Computed values

Crystal; Space group; Case; Theory; Remark; Result
Hg4SSe2Te; R3m; +0.75% biaxial strain in the (10-10) plane; N12; -; volume 30.2 Å³ per atom
AgGe₂P₃; Imm2; -; DFT (LDA); without LO-TO splitting; highest zone-center phonon 398 cm⁻¹
phenyl cyanide; Pc; -; GW (G0W0 from r2SCAN); -; computed smallest direct gap 6.188 eV
TiNi₄Pt₅; P4/mmm; -; PET-OMat-S (machine-learned potential); -; lowest optical phonon at the zone centre (negative if imaginary) 44.01 cm⁻¹